## Ag3PS4 (Pmn21), bismuth-on-phosphorus substitution, 1/4 substitution
r2SCAN meta-GGA results
cell parameter a: 7.786 Å
length of lattice vector b: 6.929 Å
lattice parameter c: 6.636 Å
average distance from the impurity site to the 4 nearest atoms: 2.491 Å
change in average atomic volume: 4.244 %

## D03 Fe3Ga, germanium-on-gallium substitution, 1/8 substitution
rVV10 results
remark: doubtful: it includes the strain energy of another functional's geometry
substitution energy E_sub: 0.08 eV

## intermetallic SrPt4Ga2 (P42/mnm)
r2SCAN meta-GGA results
volume per atom: 17.7 A^3/atom

## intermetallic Mg2Sc2Zr(101) surface (I4/mmm), 9.5 Å thick layer
HSE06 hybrid DFT results
remark: doubtful: it includes the strain energy of another functional's geometry
surface energy σ: 1.35 J/m^2

## intermetallic TiPt2(010) surface (Immm), 11.3 Å thick layer
HSE03+SOC results
remark: doubtful: it includes the strain energy of another functional's geometry
surface energy σ: 2.72 J/m^2

## Zn6S2TeSe3 (P1)
r2SCAN meta-GGA results
electron band mass: 0.14 m_0

## niobium tungsten palladium silicide (NbWPd2Si2) (P21/m), (010) facet, 7.4 Å thick layer
TM results
DOS within ~0.2 eV of EF: 0.679 states/eV per atom

## Zn2PBr (I-42d)
r2SCAN meta-GGA results
incompressibility: 48 GPa

## Cd3Zn5S4Te4 (P3m1), bismuth-on-tellurium substitution (site 4 of 4), 1/12 substitution
vdW-DF2 results
remark: doubtful: it includes the strain energy of another functional's geometry
substitution energy E_sub: 1.49 eV

## BaH2At (Cm), tellurium-on-astatine substitution (22-fold site), 1/8 substitution
HSE06 hybrid DFT results
remark: doubtful: it includes the strain energy of another functional's geometry
substitution energy E_sub: 2.59 eV

## intermetallic Co2Ag3Cu(11-20) surface (P3m1), 6.7 Å thick layer
HSE06 hybrid DFT results
magnetization M: 0.68 μB/atom

## InGaSeTe (P3m1), 2D form, 2L
rVV10 results
remark: doubtful
electron affinity (EA): 5.52 eV

## intermetallic TbRuGa3 (Pm-3m)
HSE06 hybrid DFT results
maximum local spin moment: 6.055 Bohr magnetons

## CdAt2 (R-3m), neutral antisite astatine on the cadmium sublattice (site 1 of 2), 24-atom supercell
PBEsol+SOC results
remark: doubtful
net spin magnetisation per cell: 0.448 Bohr magnetons
maximum local spin moment: 0.117 Bohr magnetons
maximum absolute m_orb over all atomic sites: 0.089 Bohr magnetons

## intermetallic BaIr2 (P4332)
r2SCAN meta-GGA results
DOS within ~0.4 eV of EF: 0.590 states/eV per atom

## NaLaSe2 (R-3m), neutral La vacancy, 52-atom cell, from the pure elements
r2SCAN+rVV10 results
formation energy: 9.85 eV